Q: What does vdW-DF give for the (110) facet of MnCo3 [Pmmm] (8.1 Å thick)?
A: The workfunction is 4.5 eV.